Calculated properties

PdNiCu4 [#123] by EAM (force field) (remark: doubtful: it relaxed to a cell whose proportions differ from the given one's by over 8%; without LO-TO splitting) → highest-frequency Γ mode without LO–TO splitting 274 cm^-1
CaScPt2Ga2 [P-3m1] by PET-OMAD-S (machine-learned potential) (remark: without LO-TO splitting) → highest-frequency Γ mode without LO–TO splitting 231 cm^-1
Mn2SSe2 [R-3m] by rVV10 (remark: without LO-TO splitting) → highest-frequency Γ mode without LO–TO splitting 245 cm^-1
Ca2Pd6As3 [P-62m] by DFT (PBEsol) (remark: without LO-TO splitting) → highest-frequency Γ mode without LO–TO splitting 248 cm^-1
PdGaAl [#107] by DFT (PBEsol) (remark: without LO-TO splitting) → highest-frequency Γ mode without LO–TO splitting 320 cm^-1
Pb2CdSnSe4 [R3m] by PET-OMAD-S (machine-learned potential) (remark: without LO-TO splitting) → highest-frequency Γ mode without LO–TO splitting 152 cm^-1
Sc5ZrSb6 [#12] by DFT (PBEsol) (remark: without LO-TO splitting) → highest-frequency Γ mode without LO–TO splitting 232 cm^-1
TaPd2Cu [#139] by DFT (PBEsol) (remark: without LO-TO splitting) → highest-frequency Γ mode without LO–TO splitting 226 cm^-1
MgPb2I6 [C2/m] by MACE-MPA-0+D3(BJ) (machine-learned potential) (remark: without LO-TO splitting) → highest-frequency Γ mode without LO–TO splitting 213 cm^-1
Pd6Sn2Si [P-62m] by DFT (PBEsol) (remark: without LO-TO splitting) → highest-frequency Γ mode without LO–TO splitting 364 cm^-1
CoNi2Al2 [#166] by MACE-MPA-0 (machine-learned potential) (remark: without LO-TO splitting) → highest-frequency Γ mode without LO–TO splitting 334 cm^-1
CoAu3Al6 [#156] by MACE-MPA-0 (machine-learned potential) (remark: without LO-TO splitting) → highest-frequency Γ mode without LO–TO splitting 342 cm^-1